DFT results

- Ba<sub>2</sub>SrZr<sub>3</sub>O<sub>9</sub> [P6<sub>3</sub>/mmc, hexagonal]: MACE-MPA-0 (machine-learned potential) (remark: doubtful: the cell and its end members may not have kept one structure) energy relative to the composition-weighted average of BaZrO<sub>3</sub> and SrZrO<sub>3</sub> in their P63/mmc forms 8.949 meV atom⁻¹